DFT results

[r²SCAN+rVV10] TaMo₃Se₈ (tantalum molybdenum selenide) in Pm, 2D sheet, 1-layer: mean distance to the nearest neighbour = 2.534 Å, height between the outermost atoms = 3.340 Å, lattice constant a = 3.353 Å, lattice constant b = 11.60 Å
[HSE06] W2TiMoSe8 in Pmm2: density of states within about 0.4 eV of the Fermi level = 0.197 states/eV per atom
[LDA] Mn3PtS8 in R-3m, sheet, 1 layer: net magnetic moment = 0.75 μB per atom
[PBEsol] ferroelectric LiNbO3 in R3c, Ru substituting for Nb, 1 in 8: net spin moment of the cell = 3 μB, largest spin moment on one atom = 1.515 μB
[r2SCAN] BaLa₂S₄ (barium lanthanum sulfide) in Cmcm, neutral S vacancy (VS) (next to 3 La), 28-atom cell, chemical potentials of the pure elements: formation energy = 4.71 eV
[r2SCAN] Hf2Pt in Fd-3m, Ti substituting for Hf (14-fold site), 1 in 16: substitution energy = 0.23 eV
[PBEsol] In₂ZnGeN₄ in Fmm2: calculated band gap = 0.41 eV
[HSE06] Sr₂SnO₄ (strontium tin oxide) in P4₂/ncm, substitutional Y on the Sr site (YSr), site fraction 1/8: substitution energy = 0.25 eV
[r2SCAN] CaAuZn₃ intermetallic in C2/c: density of states within about 0.4 eV of the Fermi level = 0.418 states/eV per atom
[rVV10] Bi₅SbS₃Te₆ in Cm, 2D sheet, 1-layer: mean electron effective mass = 0.12 electron masses
[PBEsol] Ca2MgAg3 in P-3m1: lowest optical phonon at the zone centre (negative if imaginary) = 25.05 cm⁻¹
[HSE06] Cd₃Ga₂HfO₈ (cadmium gallium hafnium oxide) in Cm, neutral Hf on the Cd site (HfCd) (site 3 of 3), cell size N_atoms = 28: mean outward shift of the defect site's first shell of neighbours = -0.167 Å, largest shift of a host atom = 0.497 Å
[PBEsol] Ca2Au2Mg3ZnGa2 in C2: bulk modulus = 59 GPa
[r2SCAN] UFe4Sn2 in P42/mnm, (100) surface, 7.1 Å film (remark: doubtful): calculated band gap = 0.00 eV
[HSE06] V₈Ir intermetallic in I4/mmm, (110)-oriented surface, slab thickness = 12.6 Å (remark: doubtful: it includes the strain energy of another functional's geometry): surface energy = 3.09 J/m²
[MACE-MPA-0 (machine-learned potential)] Ca4Ni3Bi8 in P-4m2, neutral Bi vacancy (site 1 of 4), 30-atom cell, from the pure elements: formation energy = 1.06 eV
[HSE06] BeP2 in C2/c, Cu substituting for Be (site 2 of 2), 1 in 8: calculated widest gap near the Fermi level = 0.861 eV, calculated gap between filled and empty levels = 0.000 eV
[DD-r²SCANH] ScSrPO in Pmc2₁, substitutional S on the O site (SO), site fraction 1/8: calculated widest gap near the Fermi level = 2.455 eV, calculated gap between filled and empty levels = 2.455 eV
[LDA+U] Ca2Ti3PbO10 in P-1: mean electron effective mass = 1.14 electron masses
[HSE06] Hf₄CN in I4₁md, (100)-oriented surface, slab thickness = 11.3 Å: density of states within about 0.2 eV of the Fermi level = 0.436 states/eV per atom
[MACE-MPA-0+D3(BJ) (machine-learned potential)] Ba4PBr5 in Immm: volume = 38.6 Å³ per atom
[PBEsol] In₂TlRbI₃Cl in Pm: hole mass (harmonic mean over directions) = 0.340 m_e, shear modulus (Hill average) = 4.99 GPa, Young's modulus (Hill average) = 13.27 GPa, highest zone-centre vibration of the computed cell = 118.3 cm⁻¹, Poisson's ratio (Hill average) = 0.329, longitudinal speed of sound in a polycrystal = 2.005 km/s
[MVS] PtGeS in Pca2₁, (100)-oriented surface, slab thickness = 5.9 Å: calculated smallest direct gap = 1.957 eV
[r2SCAN] Fe3PdNi4 in Pmma, Ru substituting for Fe (site 3 of 3), 1 in 12: lattice constant a = 8.305 Å, lattice constant b = 5.138 Å, lattice constant c = 4.401 Å, mean distance from the doped site to its 12 nearest neighbours = 2.577 Å, change in volume per atom = 0.868 %